the gas-phase reaction SnH3(NHtBu) → SnH2 + tBuNH2 was studied in r2SCAN-D4//PBE0-D3(BJ) (remark: not checked against measurements), where its one-step activation enthalpy at 298 K equals 172.7 kJ mol⁻¹.